First-principles data

We ran HSE06 on In substituting for Zn (site 5 of 5) in Mg2Zn5S6Se [R3m] (1 in 15) (remark: doubtful) and found that its total magnetic moment per cell is 0.500 Bohr magnetons and its largest on-site spin moment is 0.172 Bohr magnetons.
When the (10-10) surface plane of Pt3Cu [R-3m, no. 166] (4.7-Å-thick slab) is calculated with PET-MAD-S 1.6 (machine-learned potential), the surface energy γ is 1.97 J/m2.
We ran r2SCAN on PdZn3 [Pm-3m] and found that its atomic volume is 13.9 Å^3/atom.
When a fluorine-on-oxygen substitution (site 2 of 3) in BaO6Cl2 [Fdd2, no. 43] (1 out of 24) is calculated with HSE06, the a is 11.95 Å, the b lattice parameter is 13.36 Å, the unit-cell parameter c is 7.998 Å, the mean dopant–nearest-neighbour distance is 2.470 Å and the per-atom volume change ΔV/V0 is 2.179 %.
When Sc5P4Se [I4/m, no. 87] is calculated with PET-OMat-S (machine-learned potential), the elastic stiffness constant C44 is 45.86 GPa, the frequency of the highest optical mode at Γ in the computed cell is 331.6 cm-1, the Poisson's ratio (Hill) is 0.233, the longitudinal sound velocity vl (polycrystalline) is 6.866 km s⁻¹, the transverse elastic wave velocity in the polycrystal is 4.050 km s⁻¹ and the elastic-constant Debye temperature TD is 499.6 K.
When a phosphorus-on-arsenic substitution in Th3P4-type Pa3As4 (1 out of 16) is calculated with HISS, the DOS within ~0.4 eV of EF is 0.818 states/eV per atom.
When ordered Al0.75Ga0.25Sb0.75As0.25 [R3m, no. 160] is calculated with r2SCAN, the enthalpy of formation is -0.31 eV atom⁻¹.
We ran r2SCAN on a barium-on-lanthanum substitution in LaSbP2 [Cm, no. 8] (25% Ba-doped) and found that its a is 11.59 Å, its b lattice parameter is 3.980 Å, its unit-cell parameter c is 4.468 Å, its mean dopant–neighbour distance over the 9 closest atoms is 3.307 Å and its per-atom volume change ΔV/V0 is 3.966 %.
We ran PBEsol on Zr10Ga6N [P-31m] and found that its calculated electronic band gap is 0.00 eV.
When a neutral Si vacancy (site 1 of 8) in Si8Ge3Sn5 [P1] (32-atom cell) is calculated with HSE06, the calculated gap between the highest occupied and lowest unoccupied levels is 0.000 eV.
When Sr2Sc4S5O3 [Amm2, no. 38] is calculated with MACE-MPA-0 (machine-learned potential), the atomic volume is 18.6 Å^3/atom.
When a free-standing 2D crystal of LuHCl [R-3m, no. 166] (layer count 3) is calculated with r2SCAN+rVV10+SOC, the DOS within ~0.2 eV of EF is 0.133 states/eV per atom.